Computed values

When ordered Mg0.5Cd0.5Se (Pmn2_1) is calculated with a photovoltaic cell's simulation (drift-diffusion, with HSE06's gap and AMSET on r2SCAN's bands), the cell efficiency under the laser at 450 nm is 58.1 %, the fill factor under the laser at 450 nm is 87 %, the short-circuit current per watt under the laser at 450 nm is 353 mA/W and the open-circuit voltage under the laser at 450 nm is 1.89 V.
When Bi6TiO8(PO4)2 (C2) is calculated with a photovoltaic cell's simulation (drift-diffusion, with HSE06's gap and AMSET on r2SCAN's bands), the cell efficiency under the laser at 450 nm is 0.00 %.
When Li2CdSiS4 (Pmn2_1) is calculated with a photovoltaic cell's simulation (drift-diffusion, with HSE06's gap and AMSET on r2SCAN's bands), the cell efficiency under the laser at 450 nm is 0.00 %.
When ErGaO3 (P6_3cm) is calculated with a photovoltaic cell's simulation (drift-diffusion, with HSE06's gap and AMSET on r2SCAN's bands), the cell efficiency under the laser at 450 nm is 0.00 %.
When ordered ZnSe0.8S0.2 (R3m) (light: 450, lifetime: 1, gap: G0W0, bands: semilocal) is calculated with a photovoltaic cell's simulation (drift-diffusion, with G0W0's gap and AMSET on r2SCAN's bands), the cell efficiency under the laser at 450 nm is 57.5 %, the open-circuit voltage under the laser at 450 nm is 2.23 V, the short-circuit current per watt under the laser at 450 nm is 326 mA/W and the fill factor under the laser at 450 nm is 79 %.
We ran a photovoltaic cell's simulation (drift-diffusion, with HSE06's gap and AMSET on r2SCAN's bands) on Bi3SbS6 (P2_1/m) (light: 450, lifetime: 1, gap: HSE06, bands: semilocal) and found that its cell efficiency under the laser at 450 nm is 36.4 %, its open-circuit voltage under the laser at 450 nm is 1.19 V, its short-circuit current per watt under the laser at 450 nm is 362 mA/W and its fill factor under the laser at 450 nm is 84 %.
We ran a photovoltaic cell's simulation (drift-diffusion, with HSE06's gap and AMSET on r2SCAN's bands) on Er3ScS6 (P2_1/m) and found that its cell efficiency under the laser at 450 nm is 35.7 %, its fill factor under the laser at 450 nm is 82 %, its short-circuit current per watt under the laser at 450 nm is 330 mA/W and its open-circuit voltage under the laser at 450 nm is 1.32 V.
We ran a photovoltaic cell's simulation (drift-diffusion, with HSE06's gap and AMSET on r2SCAN's bands) on Zn5Te4S (P3m1) and found that its cell efficiency under the laser at 450 nm is 15.5 %, its fill factor under the laser at 450 nm is 76 %, its short-circuit current per watt under the laser at 450 nm is 334 mA/W and its open-circuit voltage under the laser at 450 nm is 0.61 V.
We ran a photovoltaic cell's simulation (drift-diffusion, with HSE06's gap and AMSET on r2SCAN's bands) on orthorhombic lithium indium disulfide and found that its cell efficiency under the laser at 450 nm is 0.00 %.